| compound | case | method | longest Mo–P bond in the adsorbed species [Å] | longest F–P bond in the adsorbed species [Å] |
|---|---|---|---|---|
| Mo(PF$_{3}$)$_{6}$ on O/Mo(110) at an O precoverage of 6.8 atoms/nm² | 1.75 nm² cell | rev-vdW-DF2 | 2.38 | 1.59 |